Calculated properties

C4H7I2NTe2 (Cc)
functional: DFT (PBEsol)
Te-site bond distance averaged over the first neighbor shell: 2.119 Å